{"compound": "cubic In₂O₃", "system": "Sn-on-In substitution paired with interstitial O, charge 0, spin 1/2, on the In site with 6 O at a mean 2.19 Å, about C1 symmetry, nucleus: In with 6 O at 2.13 to 2.31 Å, 3.17 Å from the atom with the most spin", "method": "HSE06", "remark": "this charge is never the stable one", "quadrupole coupling eQVzz/h of ¹¹⁵In [MHz]": 202, "field-gradient asymmetry η": 0.22, "net spin on the atom (in its Voronoi cell) [electrons]": -0.003, "net s spin on the atom (in its PAW sphere) [electrons]": -0.002, "net p spin on the atom (in its PAW sphere) [electrons]": -0.002}
{"compound": "amorphous HfO₂ with a surface fluorine density of 6.7 nm⁻²", "system": "Cl atom (bonded to 2 Hf of the surface) of reacted Si2Cl6 (split into Cl5FSi2 (with F from the slab, on Hf) and Cl (on Hf)), 0.84 nm⁻² coverage", "method": "r2SCAN on r2SCAN+rVV10 geometries", "remark": "one small patch, and a learned potential made the glass; the surface is metastable, as it has a lower form; other products may be lower", "Bader charge of Cl (ground state) [e]": -0.69, "Bader charge of Cl (with the core hole, counting its charge) [e]": 0.02, "adsorbate's gain of Bader electrons with the core hole (which overstates the charge transfer)": 0.24}
{"compound": "otherwise H-terminated Si(001)-2×1", "system": "band of the symmetric stretch of H bonded to B and Si (mixed with the antisymmetric stretch of H bonded to B and Si; one mode per cell) at the reacting site after the step B2H6(g) → BH3* + BH3(g) (at the two atoms of one dimer (bare Si and bare Si)), 2.4 nm² supercell", "method": "r2SCAN+rVV10", "remark": "not checked against measurements; the product may have lower forms", "infrared intensity (per cell, field normal to the surface) [km/mol]": 5.2}
{"compound": "the aqueous oxidation of the Ge-Ge bond of GeH2(GeH3)-GeH3 (a cluster model of germanium) by H2O2", "system": "1 further explicit water, etchant at 1 mol/L, one-step oxidation", "method": "PBE0-D3(BJ)/SMD//B3LYP-D4", "remark": "this method missed its lab check; another saddle is lower in this method; ωB97M-V's barriers for Ge and SiGe are far above those from measured etch rates", "Gibbs energy barrier at 25 °C (largest rise from the reactants or any minimum reached first) [kJ/mol]": 176.0, "log10 of the Eyring rate per bond in s⁻¹ (25 °C, 1 mol/L of etchant)": -18.0}
{"compound": "a-In–Ga–Zn–O with cation ratio In:Ga:Zn = 5:1:3", "system": "O atom (of a hydroxyl; neighbours Zn at 2.20 Å (which has 5 O), In at 2.25 Å (6 O), In at 2.32 Å (5 O), In at 2.46 Å (6 O); H at 0.975 Å; 0.98 Å from the defect) at interstitial H (charge +1; as a hydroxyl; nearest metals Zn at 2.6 Å, In at 2.6 Å, In at 2.7 Å, In at 2.7 Å and In at 2.8 Å)", "method": "r2SCAN with a full core hole", "remark": "such values missed their lab check; a learned potential made the glass", "shift of the onset of the O K-edge absorption (relative to the same atom without the defect) [eV]": 2.13, "shift of the centroid of the O K-edge absorption (relative to the same atom without the defect) [eV]": 0.99}
{"compound": "zinc-blende Si₀.₅Ge₀.₅", "space_group": "F4̄3m", "system": "vanadium at an interstitial site, an ordered alloy, charge +2, spin 3/2, about Td symmetry, nucleus: Si with 4 Ge at 2.39 to 2.47 Å and 1 V at 2.51 Å, 2.51 Å from the atom with the most spin, mean of 4 alike", "method": "HSE06", "remark": "the isotropic part lacks core polarization", "isotropic ²⁹Si hyperfine coupling a [MHz]": 16.4, "axial ²⁹Si hyperfine coupling b (A∥ = a + 2b) [MHz]": 0.11}
{"compound": "monoclinic Ga₂O₃", "system": "Fe-on-Ga substitution paired with a Li-on-Ga substitution, charge 0, spin 5/2, on the Ga site with 4 O at a mean 1.84 Å and the Ga site with 6 O at a mean 2.00 Å, about C1 symmetry, nucleus: Ga with 6 O at 1.93 to 2.07 Å, 4.68 Å from the atom with the most spin", "method": "PBEsol on HSE06 geometries", "remark": "not a gapped ground state in this method", "quadrupole coupling eQVzz/h of ⁶⁹Ga [MHz]": 10.4, "net spin on the atom (in its Voronoi cell) [electrons]": -0.006}
{"compound": "amorphous In-Zn oxide (In:Zn = 5:1)", "system": "O atom (bonded to 4 In; to 3 In without the defect; 2.71 Å from the defect) at an O vacancy holding two H (charge 0; as two H on metals; the missing O was bonded to 3 In; nearest metals In at 2.0 Å, In at 2.1 Å, In at 2.2 Å, In at 3.3 Å and Zn at 3.3 Å)", "method": "LAK on r2SCAN geometries", "remark": "such values missed their lab check; a learned potential made the glass", "quadrupole coupling C_Q of ¹⁷O [MHz]": -1.42}
{"compound": "otherwise H-saturated 3C-SiC(001)-2×1 slab", "system": "reaction C3H8(g) → CH(CH3)2* + H* (dissociative adsorption) at the two atoms of one dimer (bare Si and bare Si), surface cell area 1.52 nm²", "method": "r2SCAN+rVV10", "length of the new C-Si bond in the product [Å]": 1.92, "length of the new H-Si bond in the product [Å]": 1.49}
{"compound": "NH₂/NH-terminated β-Si₃N₄(101̄0) (4.5 NH₂/nm², 4.5 NH/nm²)", "system": "etch step (*N)3Si(NH2) + HCl(g) → (*N)2SiCl(NH2) + *NH (HCl breaking the Si-N back bond), 1.32 nm² supercell", "method": "r2SCAN+rVV10", "length of the new Si-Cl bond in the product [Å]": 2.15, "length of the new N-H bond in the product [Å]": 1.02}
{"compound": "reaction AlH(CH3)2* → AlH(CH3)* + CH3* on Al/Sc-terminated Al3Sc(111) precovered with 2.5 (MeCp) per nm²", "system": "2.03 nm² surface supercell", "method": "rev-vdW-DF2", "remark": "the surface itself rearranges; may include a further rebuilding of the surface", "Al-C distance in the transition state (breaking bond) [Å]": 2.59, "magnitude of the transition state's imaginary frequency (rigid slab) [cm-1]": 151, "net Bader charge on the adsorbate in the transition state [e]": -1.03, "zero-point correction to the forward barrier [eV]": -0.03}
{"compound": "amorphous Ga-Zn oxide (Ga:Zn = 1:1)", "system": "Zn atom (bonded to 4 O; 3.96 Å from the defect) at an O vacancy holding one H (charge +1; as H on metal; the missing O was bonded to 2 Ga and 2 Zn; nearest metals Ga at 1.8 Å, Ga at 2.1 Å, Zn at 2.4 Å, Zn at 2.4 Å and Zn at 3.5 Å)", "method": "r2SCAN", "remark": "such values missed their lab check; a learned potential made the glass", "quadrupole coupling C_Q of ⁶⁷Zn [MHz]": 13.5, "field-gradient asymmetry η": 0.88}
{"compound": "molybdenum nitride (MoN)", "space_group": "Pnma", "system": "S trapped at a vacancy of N, S adjacent to 6 Mo and 6 N", "method": "r2SCAN", "vibrational energy ħω of S in the fixed host (lowest of three modes) [meV]": 51, "vibrational energy ħω of S in the fixed host (middle of three modes) [meV]": 57, "vibrational energy ħω of S in the fixed host (highest of three modes) [meV]": 58}
{"compound": "interstitial H in amorphous Sn-Zn oxide (Sn:Zn = 1:2)", "system": "mean over 8 sites with 1 Sn + 2 Zn around the hydroxyl's O", "method": "HSE06", "remark": "a learned potential made the glass; not checked against measurements", "lowest single-hop barrier (charge +1, the proton moves to another O) [eV]": 0.63}
{"compound": "H_i defect in amorphous Sn-Zn oxide, cation ratio Sn:Zn = 2:1", "system": "per-site values, averaged", "method": "HSE06", "remark": "a learned potential made the glass; probably too shallow; leaves out levels buried in the valence band, so may be too shallow", "filled Kohn-Sham level of H relative to the conduction band minimum (charge -1) [eV]": -1.77}
{"compound": "gas-phase adduct of WCl₄F with HF preceding protonolysis to WCl₃F₂ and HCl", "system": "doublet state", "method": "ωB97X-D3(BJ)", "W-Cl distance (bond that the reaction breaks) [Å]": 2.35, "W-Cl Mayer bond order (bond that the reaction breaks)": 0.94, "H-F distance (bond that the reaction breaks) [Å]": 0.95, "H-F Mayer bond order (bond that the reaction breaks)": 0.89, "W-F distance (bond that the reaction forms) [Å]": 2.39, "W-F Mayer bond order (bond that the reaction forms)": 0.21}
{"compound": "alpha-Al₂O₃", "system": "S-on-O substitution, +1 charge state, S = 1/2, symmetry close to C2", "method": "HSE06", "remark": "this charge is never the stable one", "net spin on all the Al atoms [electrons]": 0.03, "net spin on all the O atoms [electrons]": 0.33, "net spin on all the S atoms [electrons]": 0.64}
{"compound": "step CH₃NH₂* → CH₃* + NH₂* on the (001) surface of η2-CuAl (b < c < a) with Al/Cu termination", "method": "harmonic transition-state theory on r2SCAN+rVV10//rev-vdW-DF2", "remark": "the same calculation in rev-vdW-DF2 missed its lab check on barriers", "log10 of the forward rate constant in s⁻¹ (200 °C)": -7.4, "log10 of the forward rate constant in s⁻¹ (300 °C)": -3.8, "log10 of the forward rate constant in s⁻¹ (400 °C)": -1.3, "log10 of the backward rate constant in s⁻¹ (300 °C, per site at unit coverages)": -13.0, "log10 of the reaction probability per collision from the gas (300 °C)": -8.2}
{"compound": "Al(Me-amd)Cl₂ adsorbate on Al-terminated NiAl(100)", "system": "Me-amd: N,N'-dimethylacetamidinate", "method": "detailed balance with unit sticking on RPBE//rev-vdW-DF2", "remark": "the same calculation in rev-vdW-DF2 missed its lab check on binding energies", "log10 of the desorption rate constant in s⁻¹ (200 °C)": 6.0, "log10 of the desorption rate constant in s⁻¹ (300 °C)": 8.7, "log10 of the desorption rate constant in s⁻¹ (400 °C)": 10.6}
{"compound": "clean GaAs(110), strained by −3.0% in its plane", "system": "neutral P atom on As's site, 1.27 nm² cell", "method": "r2SCAN+rVV10", "Bader charge of the P atom (in the top atomic layer) [e]": -0.80, "Bader charge of the P atom (in the second atomic layer) [e]": -0.90, "Bader charge of the P atom (in the third atomic layer) [e]": -0.91, "Bader charge of the P atom (in the fourth atomic layer) [e]": -0.91, "Bader charge of the P atom (in the sixth atomic layer) [e]": -0.91}
{"compound": "RuSi", "space_group": "Pm-3m", "system": "Ga migration by the interstitial mechanism", "method": "r2SCAN", "remark": "not checked against measurements", "energy of the true interstitial above the lowest form, where it takes a host atom's site [eV]": 1.31}
{"compound": "the aqueous cleavage of the Si-H bond of SiH-H on an edge of a ten-atom cage cut from silicon and capped with H, as on a (100) face (a cluster model of silicon) by OH⁻ with N(CH3)4⁺", "system": "3 further explicit waters, etchant at 1 mol/L, its parts already together, associative path", "method": "ωB97M-V/C-PCM//B3LYP-D4", "remark": "this method missed its lab check; B3LYP-D4 and ωB97M-V disagree, so the saddle may be misplaced", "Gibbs energy barrier at 25 °C (largest rise from the reactants or any minimum reached first) [kJ/mol]": 54.0, "log10 of the Eyring rate per bond in s⁻¹ (25 °C, 1 mol/L of preassociated etchant)": 3.3}
{"compound": "Ge(111) surface covered with adsorbed hydrogen", "system": "reaction GeH3SiH3(g) + H* → GeH3* + SiH4(g) (exchange with a surface group; the molecule's Ge atom gives one of its own H atoms to the leaving group, and takes the surface's) at a surface Ge atom, surface cell area 1.25 nm²", "method": "r2SCAN+rVV10", "Ge-Ge distance at the transition state (a bond that the reaction forms) [Å]": 4.42, "Ge-H distance at the transition state (a bond that the reaction forms) [Å]": 3.03, "H-Si distance at the transition state (a bond that the reaction forms) [Å]": 2.38, "Ge-Si distance at the transition state (a bond that the reaction breaks) [Å]": 2.55, "Ge-H distance at the transition state (a bond that the reaction breaks, shorter of two) [Å]": 1.54, "Ge-H distance at the transition state (a bond that the reaction breaks, longer of two) [Å]": 1.54}
{"compound": "O vacancy near the interface of the (001) face of monoclinic HfO₂ on amorphous SiO₂", "system": "6.0 Å into the amorphous SiO2 from interface 1, total charge 0, reaction: Si-Si + HCl → Si-Cl + H-Si", "method": "RPBE + transition-state theory with a kT/h prefactor", "remark": "one path at one site in one model; not checked against measurements", "log10 of the zero-point-corrected reverse rate per second (at 125 °C)": -8.4, "log10 of the zero-point-corrected reverse rate per second (at 400 °C)": 0.5}
{"compound": "Cu", "space_group": "Fm-3m", "system": "randomly placed S atoms on Cu sites, 12.0 per 100 lattice sites, atoms at rest, averaged over directions", "method": "r2SCAN + Kubo-Greenwood on PBEsol geometries", "residual resistivity [μΩ cm]": 123, "residual resistivity per defect concentration [μΩ cm per % of sites]": 10}
{"compound": "the transition state of the gas-phase protolysis MoF6 + HBr → MoBrF5 + HF", "system": "singlet path", "method": "ωB97X-D3(BJ)", "magnitude of the imaginary frequency [cm-1]": 698, "total Hirshfeld charge on the first reactant's atoms [e]": -0.05}
{"compound": "gas-phase protolysis SiH3N(CH3)2 + (CH3)3CNH2 → SiH2(N(CH3)2)(NHC(CH3)3) + H2", "method": "ωB97M-V//ωB97X-D3(BJ)", "remark": "this method missed its lab check on activation energies", "activation enthalpy at 298 K (from separated reactants, singlet path) [kJ/mol]": 133.2}
{"compound": "a-GaZnO (Ga:Zn = 2:1)", "system": "O atom (bonded to 2 Ga and 1 Zn; 3.10 Å from the defect) (the lower in coupling of 2 such) at interstitial H (charge +1; as a hydroxyl; nearest metals Zn at 2.4 Å, Ga at 2.4 Å, Ga at 2.6 Å, Zn at 2.6 Å and Ga at 2.8 Å)", "method": "LAK on r2SCAN geometries", "remark": "such values missed their lab check; a learned potential made the glass; includes a lasting rearrangement of the glass", "quadrupole coupling C_Q of ¹⁷O [MHz]": -5.38}
{"compound": "a-GaZnO (Ga:Zn = 1:2)", "system": "O atom (bonded to 1 Ga and 3 Zn; 3.20 Å from the defect) at an O vacancy (charge 0; the missing O was bonded to 1 Ga and 3 Zn; nearest metals Ga at 1.4 Å, Zn at 1.6 Å, Zn at 2.2 Å, Zn at 2.3 Å and Zn at 3.2 Å)", "method": "LAK on r2SCAN geometries", "remark": "such values missed their lab check; a learned potential made the glass; the sign means little, as η is near 1", "quadrupole coupling C_Q of ¹⁷O [MHz]": -2.18}
{"compound": "the reaction WO2Cl2* → WO2Cl* + Cl* on Si-terminated tetragonal WSi2(112) precovered with 12.1 O per nm²", "system": "1.24 nm² cell", "method": "r2SCAN+rVV10//rev-vdW-DF2", "remark": "the same calculation in rev-vdW-DF2 missed its lab check on clean surfaces' barriers; the surface itself rearranges; the layer rearranges into a higher form than its reference, and a lower one may exist; an adsorbed state may be short-lived; it may split as it lands; the saddle has no imaginary mode on a rigid slab; may include a further rebuilding of the surface", "activation barrier from the adsorbed reactant [eV]": 1.27}
{"compound": "vanadium nitride (V₂N)", "space_group": "P3̄1m", "system": "In-on-N substitution, most favorable crystallographically distinct site, rich conditions limited only by the pure elements or spontaneous vacancies, no other intermetallics or compounds included", "method": "r2SCAN", "remark": "not checked against measurements", "solution energy (V-rich, In from bulk In) [eV]": 6.24, "solution energy (N-rich, In from bulk In) [eV]": 9.52}
{"compound": "wurtzite GaN", "system": "Zn-on-Ga substitution paired with a Zn-on-Ga substitution, charge 0, spin 1, about Cs symmetry, nucleus: Ga with 4 N at 1.92 to 1.97 Å, 3.3 Å from the atom with the most spin", "method": "HSE06", "remark": "probably depends on the cell's size; the isotropic part lacks core polarization", "isotropic ⁶⁹Ga hyperfine coupling a [MHz]": -19.3, "axial ⁶⁹Ga hyperfine coupling b (A∥ = a + 2b) [MHz]": 0.61}